First-principles data

At the DFT-PBE level, a P_Si center in cubic C3GeSi4 (space group P-43m) (12.5% P-doped) shows a DOS near EF (about ±0.4 eV) of 0.073 states/eV per atom.